r²SCAN+rVV10 predicts that ordered Hf0.5Ti0.5S2 (P-3m1, no. 164) has a harmonic average of the effective mass of holes over crystal directions of 2.573 m_0.

PBEsol gives Ga5LaNi (P4/mmm, no. 123) an atomic volume of 18.2 Å^3/atom.

MACE-MPA-0+D3(BJ) (machine-learned potential) predicts that SrSc2HfO6 (R-3) has a formation energy of -3.55 eV atom⁻¹.

r2SCAN gives C3Y2Zr (P-3m1, no. 164) an atomic volume of 15.2 Å^3/atom.

r2SCAN predicts that SrVF6 (R-3m) (spins alternating (0001) planes) (remark: doubtful: it includes the strain energy of another functional's geometry) has a total energy referenced to the ferromagnetically initialised calculation of -0.17 meV per V atom.

r2SCAN gives Pt2RuSi5Ti (P3m1, no. 156) (+1.5% strain applied along the [0001] axis) an atomic volume of 16.0 Å^3/atom.

HSE06 gives BaLaMgO6Ta (F-43m, no. 216) a calculated electronic band gap of 5.13 eV.

r2SCAN predicts that Au3Cr (I4/mmm, no. 139) has a formation energy of -0.08 eV atom⁻¹.

WC predicts that CaCu4In (F-43m, no. 216) has a density of states within about 0.2 eV of the Fermi energy of 0.460 states/eV per atom.

HSE06 gives Mn3O8W (P2, no. 3) (remark: not the ground state) a largest single-site spin moment (m_max) of 3.783 μB.

PET-OMat-S (machine-learned potential) predicts that LuS2Sc5Se3Si (Cm, no. 8) has a lowest zone-centre optic mode frequency (negative when imaginary) of 91.58 cm^-1.

rVV10 predicts that CS2 (P42/mnm, no. 136) has an elastic stiffness constant C33 of 11.26 GPa and an elastic stiffness constant C44 of 3.30 GPa.

r2SCAN predicts that Co2Cr (Cmcm, no. 63) (ε_biax = +2% in the (001) plane, all other strains zero) has a density of states within about 0.2 eV of the Fermi energy of 1.110 states/eV per atom, a strain energy of 16.98 meV/atom and a mean biaxial stress (tension positive) of 12.45 GPa.

MACE-MPA-0 (machine-learned potential) gives Ca3CePd4 (P4/mmm, no. 123) (remark: without LO-TO splitting) a highest phonon wavenumber at q = 0 (without LO–TO splitting) of 200 cm^-1.

r2SCAN predicts that BaSrYVO6 (I-4) (on the lattice of BaSrYTaO6) (remark: doubtful) has a harmonic average of the effective mass of holes over crystal directions of 1.850 m_0.

PBEsol gives CaInZn3 (I4mm, no. 107) an atomic volume of 20.2 Å^3/atom.

DD-PBE0 predicts that Cd2Nb2O7 (C2/m, no. 12) (constrained to the Ca2Nb2O7 lattice) has a calculated electronic band gap of 5.45 eV.

PBEsol gives Cs3FH2 (Cmcm, no. 63) a calculated electronic band gap of 2.44 eV.

PET-OMat-S (machine-learned potential) predicts that Au4Zn5 (I4/mmm) has an elastic stiffness constant C11 of 100.8 GPa, an elastic stiffness constant C12 of 126.8 GPa, an elastic stiffness constant C13 of 93.73 GPa, an elastic stiffness constant C33 of 115.7 GPa and an elastic stiffness constant C44 of 26.82 GPa.

r2SCAN gives Si2BGe (C2/m) a lattice parameter a of 6.708 Å, a cell length b of 4.939 Å, a unit cell dimension c of 5.139 Å and a lattice angle β of the conventional cell of 123.7 degrees.

v2-sregTM predicts that Hg3S4Sn (P-43m, no. 215) has a calculated smallest direct gap of 1.087 eV.

r2SCAN gives Al3RhRu2 (P4/mmm, no. 123) an atomic volume of 13.2 Å^3/atom.

PBEsol gives LiNbPt2 (P4/mmm, no. 123) (+1% isotropic strain within the (001) plane) an atomic volume of 14.3 Å^3/atom.

PBE0 gives CdS (P63mc, no. 186) a calculated electronic band gap of 2.93 eV. In experiments on CdS (sphalerite, F-43m), the band gap is 2.4 eV.